Simulation summary

compound	system	method	remark	infrared intensity (per cell, field normal to the surface) [km/mol]
α-cristobalite SiO2(101) surface with 4.9 single silanol groups per nm²	band of the O-H stretch of hydrogen-bonded OH bonded to Hf and Si (one mode per cell) at the reacting site before the step O-HfCl3* + H2Se → O-HfCl2(SeH)* + HCl (earlier: HfCl4 binds at O-H and loses Cl as HCl), computational cell 1.6 nm² in area	r2SCAN+rVV10	not checked against measurements	0.5